| compound | system | functional | remark | overall ΔE per removed atom [eV] |
|---|---|---|---|---|
| m-HfO2(-111) fluorinated to 18.3 F per nm² | reaction Hf* + 4 F* + 4 HCl(g) → Hf vacancy + HfCl4(g) + 4 HF(g) at a top Hf atom (originally bonded to 6 F; already out on the surface, 6.3 Å from its lattice site), surface: rebuilt, cell area: 1.31 nm² | HSE06-D3(BJ)//r²SCAN+rVV10 | r2SCAN+rVV10 missed its lab check on which materials etch; the surface has many rebuilt forms, and lower ones may exist; the surface is metastable, as it has a lower form | 2.96 |